Computed values

AuMnZrS4 (Imma) by r2SCAN meta-GGA → ρ 5.428 g/cm3, average nearest-neighbor distance ⟨d_NN⟩ 2.439 angstrom, lattice constant a 7.461 angstrom, lattice parameter b 7.577 angstrom
trigonal indium gallium scandium nitride In4GaScN6 (P3, no. 143) by LAK → hole effective mass (harmonic mean over directions) 0.549 m₀
tetragonal intermetallic TaCoNi2 (P4/mmm, no. 123) by SevenNet-l3i5 (machine-learned potential) → elastic tensor component C44 71.66 GPa, Voigt-Reuss-Hill Poisson ratio ν_VRH 0.378, aggregate compressional wave velocity V_P 5.256 km s⁻¹, polycrystalline transverse sound velocity 2.326 km s⁻¹, Debye temperature from elastic wave velocities 338.3 K
monoclinic calcium manganese nitride Ca3Mn2N4 (C2/m, no. 12), FM ordering by GGA-PBEsol (remark: doubtful) → unit-cell edge length c 8.201 angstrom
PdFe2Te4 (C2/m) by HSE06 hybrid DFT → theoretical band gap 0.00 eV
trigonal Sn4TaS6Se4 (P3m1, no. 156) by vdW-DF-cx (remark: doubtful: it includes the strain energy of another functional's geometry) → formation energy from the elements -0.57 eV atom⁻¹
ZnAlSbS (R3m), on the lattice of CdAlSbS by HSE06 hybrid DFT → theoretical E_g (direct) 0.572 eV
monoclinic SnMg2Si2O8 (C2/m, no. 12) by SevenNet-0 (machine-learned potential) → bulk modulus 149 GPa
Fr2HfF6 (P-3m1) by HSE06 hybrid DFT → lattice constant a 6.542 angstrom, unit-cell edge length c 5.190 angstrom, ρ 6.375 g/cm3, average nearest-neighbor distance ⟨d_NN⟩ 2.278 angstrom
delafossite AlAgO2 (R-3m, no. 166), uniaxial [11-20] strain of -0.75% by GGA-PBEsol (remark: doubtful) → hole effective mass (harmonic mean over directions) 1.087 m₀
hexagonal WSTe (P63mc, no. 186) by optB88-vdW → G_Hill 34.41 GPa, Hill Young's modulus E_H 84.04 GPa, elastic tensor component C11 177.1 GPa, elastic tensor component C12 39.68 GPa, elastic tensor component C13 12.04 GPa
cubic HfSiO4 (F-43m, no. 216), uniaxial [110] strain of -1.2% by GW (G0W0 from PBE) → theoretical band gap 7.04 eV; vs lab value: unstrained HfSiO4 (amorphous): band gap 6.0 eV
tetragonal intermetallic NiMo7 (P4/mmm, no. 123) by GGA-PBEsol → density of states N(E) averaged over approximately E_F ± 0.2 eV 0.860 states/eV per atom
cubic hafnium zirconium iridium boride HfZrIr6B (F-43m, no. 216), (001) plane strained biaxially by +3% by AM05 → density of states N(E) averaged over approximately E_F ± 0.2 eV 0.424 states/eV per atom
orthorhombic barium lead titanium oxide BaPbTi2O6 (Pmm2, no. 25) by r2SCAN meta-GGA → formation energy from the elements -3.02 eV atom⁻¹
monoclinic Al3GaBN5 (Cm, no. 8) by r2SCAN meta-GGA → average electron effective mass 0.39 m₀
simple cubic Si, (001) in-plane biaxial strain of +2.25%, no out-of-plane cell relaxation by optB88-vdW (remark: doubtful: the k-mesh, or the interpolation on it, may be too coarse) → E(ε) − E(0) 11.63 meV atom⁻¹, direction-averaged in-plane stress σ_ip (positive for tension) 4.383 GPa
FeRu2Rh (I-4m2) by v2-sregTM (remark: not the ground state) → density of states N(E) averaged over approximately E_F ± 0.2 eV 1.103 states/eV per atom, mean magnitude of the group velocity on the Fermi surface 3.759 10⁵ m/s, spin polarization near the Fermi level 12.93 %, maximum site-projected spin moment 2.375 μB
monoclinic ordered NaAuSe0.5S2.5 (C2, no. 5) by revM11 → theoretical E_g (direct) 7.503 eV
hexagonal molybdenum gallium carbide Mo2GaC (P-6m2, no. 187) by MACE-MPA-0 (machine-learned potential) → mean atomic volume 12.8 Å³/atom
Ta4RhNi (I422) by MACE-MPA-0 (machine-learned potential) → mean atomic volume 16.5 Å³/atom
orthorhombic strontium iron oxide Sr2Fe3O5 (Cmmm, no. 65), FM ordering by GGA-PBEsol → density of states N(E) averaged over approximately E_F ± 0.4 eV 0.603 states/eV per atom, spin polarization near the Fermi level -58.98 %, maximum site-projected spin moment 2.824 μB
monoclinic cesium potassium chromium telluride CsK2Cr3Te6 (C2/m, no. 12), FM ordering by PBEsol+SOC → maximum site-projected spin moment 3.146 μB, maximum magnitude of the site-projected orbital moment 0.023 μB
cubic intermetallic CrGa (Pm-3m, no. 221) by PBEsol+SOC → net magnetization 0.00 μB/atom
monoclinic ordered PbSnMg0.5Cd0.5S3 (C2, no. 5) by HSE06 hybrid DFT → theoretical E_g (direct) 1.102 eV
tetragonal intermetallic TaRh (P4/nmm, no. 129) by GGA-PBEsol → lowest q = 0 optical phonon frequency ν_opt (minus sign if imaginary) 119.7 cm^-1
cubic intermetallic NaHg (Pm-3m, no. 221), P = 4 GPa by r2SCAN meta-GGA → ρ 8.578 g/cm3, average nearest-neighbor distance ⟨d_NN⟩ 3.041 angstrom, min. NN distance for Hg 3.041 angstrom
LuLa3O (Pm-3m) by HSE06 hybrid DFT → density of states N(E) averaged over approximately E_F ± 0.4 eV 0.725 states/eV per atom, G_Hill 30.34 GPa, Hill Young's modulus E_H 76.74 GPa, elastic tensor component C11 82.61 GPa, elastic tensor component C12 41.10 GPa, elastic tensor component C13 40.29 GPa
Ta3W2Mo3 (Pmmm) by r2SCAN meta-GGA → density of states N(E) averaged over approximately E_F ± 0.2 eV 0.487 states/eV per atom
orthorhombic SiTe (Cmc21, no. 36), uniaxial [001] strain of -0.75% by SCAN0 → theoretical E_g (direct) 1.963 eV
LiSc2Ni (P4/mmm), on the lattice of MgSc2Ni by AM05 → density of states N(E) averaged over approximately E_F ± 0.2 eV 0.913 states/eV per atom, mean magnitude of the group velocity on the Fermi surface 2.811 10⁵ m/s
orthorhombic barium iron palladium phosphide BaFePdP2 (F222, no. 22) by MACE-MPA-0 (machine-learned potential) → G_Hill 34.69 GPa, Hill Young's modulus E_H 89.50 GPa, highest Γ-point phonon frequency of the simulation cell 335.0 cm^-1, Voigt-Reuss-Hill Poisson ratio ν_VRH 0.290, aggregate compressional wave velocity V_P 4.418 km s⁻¹, polycrystalline transverse sound velocity 2.403 km s⁻¹